DFT results

Si: silicon with 1 B and 3 N added, and 3 Si removed, structure fef710 by PBEsol -> E − E_start 0.85 eV